| formula | space group | functional | result |
|---|---|---|---|
| Ag2BaKTe4 | I4mm, no. 107 | r2SCAN+rVV10 | reflectivity (450 nm) 19 %; reflectivity (550 nm) 13 %; reflectivity (633 nm) 45 %; reflectivity (650 nm) 52 % |
| Pt2Ni5Co5 | C2/m, no. 12 | DFT-r2SCAN | Bader volume averaged over Co sites 10.4 Å^3; Bader volume averaged over Ni sites 10.8 Å^3; Bader volume averaged over Pt sites 16.3 Å^3 |